## aqueous reduction half-cell reaction [TiOCl2(H2O)3] + H⁺ + e⁻ ⇌ [TiCl2(OH)(H2O)3]
ωB97M-V/SMD//B3LYP-D4 with 12 explicit outer waters results
remark: the method's mean absolute error on like measurements is 0.19 V
standard reduction potential vs SHE: 0.29 V

## aqueous half-reaction [WOF2(OH)2]⁻ + H2O + e⁻ ⇌ [WF2(OH)4]²⁻
r²SCAN-D4/SMD//B3LYP-D4 with no outer waters and a literature proton hydration energy results
remark: the same calculation in ωB97M-V/SMD missed its lab check; the method's mean absolute error on like measurements is 0.26 V
standard reduction potential vs SHE: -1.97 V

## aqueous half-reaction [GeCl2(OH)2(H2O)] + 2 e⁻ ⇌ [GeCl2(OH)2]²⁻ + H2O
LC-ωPBE-D3(BJ)/SMD//B3LYP-D4 with no outer waters and a literature proton hydration energy results
remark: the same calculation in ωB97M-V/SMD missed its lab check; the method's mean absolute error on like measurements is 0.44 V
standard reduction potential vs SHE: -0.60 V

## aqueous half-reaction [TiO2Cl(OH)]²⁻ + 2 H2O + H⁺ + e⁻ ⇌ [TiCl(OH)4(H2O)]²⁻
ωB97M-V/SMD//B3LYP-D4 with 12 explicit outer waters results
remark: the method's mean absolute error on like measurements is 0.19 V
standard reduction potential vs SHE: 0.02 V

## the aqueous half-reaction [TiCl(OH)(H2O)4]²⁺ + e⁻ ⇌ [TiCl(OH)(H2O)4]⁺
LC-ωPBE-D3(BJ)/SMD//B3LYP-D4 with no outer waters and a literature proton hydration energy results
remark: the same calculation in ωB97M-V/SMD missed its lab check; the method's mean absolute error on like measurements is 0.44 V
standard reduction potential vs SHE: 0.99 V

## one-electron reduction of aqueous [NiF(H2O)5]²⁺ to [NiF(H2O)5]⁺
ωB97M-V/SMD//B3LYP-D4 with 12 explicit outer waters results
remark: the method's mean absolute error on like measurements is 0.19 V; a species may have a lower form
standard reduction potential vs SHE: 2.80 V

## aqueous [Cu(C5HF6O2)(H2O)4]⁺ + e⁻ → [Cu(C5HF6O2)(H2O)2] + 2 H2O, ligand, in any protonation state: hexafluoroacetylacetonate
ωB97M-V/SMD//B3LYP-D4 with no outer waters and a literature proton hydration energy results
remark: this method missed its lab check; the method's mean absolute error on like measurements is 0.49 V
standard reduction potential vs SHE: 0.47 V

## aqueous reduction half-cell reaction [WO2F2(H2O)2] + H⁺ + e⁻ ⇌ [WOF2(OH)(H2O)2]
PBE0-D3(BJ)/SMD//B3LYP-D4 with 12 explicit outer waters results
remark: the method's mean absolute error on like measurements is 0.19 V
standard reduction potential vs SHE: -0.55 V